Simulation summary

Calculations on the (10-10) surface of ZnHfN2 [R-3m] (9.5 Å film) with HSE (remark: doubtful) yield a work function of 4.63 eV.
Calculations on the (100) surface plane of ZrNb2N (zirconium niobium nitride) [P4/nmm] (6.6 Å slab) with HSE yield a work function of 3.39 eV.
Calculations on the (001) surface plane of Hf2Mo2C3 (hafnium molybdenum carbide) [C2/m] (15.6 Å slab) with r²SCAN yield a work function of 3.96 eV.
Calculations on the intermetallic Ti2Pd3 (010) surface [Cmcm] (7.0 Å slab) with r²SCAN yield a work function of 4.31 eV.